| Formula | Space group | System | Method | Remark | Result |
|---|---|---|---|---|---|
| CaO4Cl2 | Ccce | sheet, 1 ML | r²SCAN+D3(BJ) | - | electron affinity (EA) 1.58 eV |
| SnSb2Te4 | R-3m | germanium dopant on a tellurium site (3-fold site), 1/16 substitution | vdW-DF3-opt1 | doubtful: it includes the strain energy of another functional's geometry | energy of substitution 0.84 eV |
| Ba2UNiO6 | Fm-3m | - | LDA+U | - | maximum local spin moment 1.693 μB |
| CaLa2Pt2PdSn3 | Amm2 | (010) surface, 13.1 Å film | DFT (PBEsol) | - | E_vac − EF 2.81 eV |